Simulation summary

At the PET-OMat-S (machine-learned potential) level, Hf2RuCu [P4/mmm] shows a lowest ω_opt(Γ) (< 0 if imaginary) of 82.86 cm⁻¹.
According to PET-OMat-S (machine-learned potential), TlYTe2 [R3m] (on the lattice of TlBiTe2) (remark: without LO-TO splitting) has a highest-frequency Γ mode without LO–TO splitting of 158 cm⁻¹.
At the r2SCAN level, CsInW2O8 [P-3m1] (-3% biaxial strain in the (10-10) plane) shows a unit-cell parameter c of 7.878 Å, a crystallographic density Dx of 5.256 g/cm³, a mean distance to the closest neighbouring atom of 1.908 Å, a min. In–1NN distance of 2.117 Å, a maximum distance from In to its first-shell neighbors of 2.133 Å and an εzz (z normal to the (10-10) plane) of 1.949 %.
According to r2SCAN, NbLiCu4 [F-43m] (on the lattice of NbPdCu4) has a mean distance to the closest neighbouring atom of 2.524 Å and an avg. NN distance at the Li site (16 neighbors) of 2.835 Å.
According to r2SCAN, NaInZrSe3 [P21/m] has a crystallographic density Dx of 5.005 g/cm³, a mean distance to the closest neighbouring atom of 2.767 Å, a cell length a of 7.926 Å, a lattice parameter b of 3.920 Å, a unit-cell parameter c of 9.995 Å and an angle β between the conventional lattice vectors a and c of 95.39 degrees.
According to HSE06, LaNiIn3 [I-4m2] has a lowest ω_opt(Γ) (< 0 if imaginary) of -30.09 cm⁻¹.
According to optB88-vdW, AlZrIn6 [P4/mmm] (on the lattice of MgZrIn6) has a computed band gap of 0.00 eV.
At the r2SCAN level, Hf3C2N [I4/mmm] shows a ρ0λ along c of 14.36 10⁻¹⁶ Ω m².
According to HSE06, Zn2PAt [I-42d] has a computed band gap of 2.15 eV.
According to PBEsol, Sc2Ga3N5 [Imm2] (remark: without LO-TO splitting) has a highest-frequency Γ mode without LO–TO splitting of 670 cm⁻¹.
According to PBEsol, NaZrAsO5 [C2/c] has a formation energy per atom of -2.29 eV atom⁻¹.
At the SevenNet-l3i5+D3(BJ) (machine-learned potential) level, Cd4ZnS5 [R3m] shows a G_VRH of 14.15 GPa, an isotropic Young's modulus in the Voigt–Reuss–Hill (VRH) scheme of 39.43 GPa, a C11 of 82.83 GPa, a C12 of 50.45 GPa, a C13 of 47.38 GPa and a C33 of 101.8 GPa.
At the r2SCAN+SOC level, W2IrNi [Pmm2] (+1.5% uniaxial strain along [100]) shows a near-Fermi-level density of states (DOS, window half-width ≈ 0.2 eV) of 0.627 states/eV per atom, a mean Fermi velocity ⟨vF⟩ of 4.182 10⁵ m/s, an E_strain of 4.524 meV atom⁻¹ and an axial stress under uniaxial loading (tensile positive) of 6.760 GPa.
At the r2SCAN level, Ta4MoW [Cmmm] shows a near-Fermi-level density of states (DOS, window half-width ≈ 0.4 eV) of 0.914 states/eV per atom, a maximum zone-centre phonon frequency ω_max of the modelled cell of 221.0 cm⁻¹ and an alloy formation enthalpy from the Cmmm parent compounds Ta5W and Mo5W of -31.55 meV atom⁻¹.
According to PBEsol, CuRh2 [I4/mmm] has a formation energy per atom of 0.08 eV atom⁻¹.
At the PET-MAD-S 1.6 (machine-learned potential) level, Zr6Si2P [P-62m] shows a G_VRH of 60.07 GPa, an isotropic Young's modulus in the Voigt–Reuss–Hill (VRH) scheme of 153.1 GPa, a C11 of 189.2 GPa, a C12 of 71.64 GPa, a C13 of 84.11 GPa and a C33 of 160.2 GPa.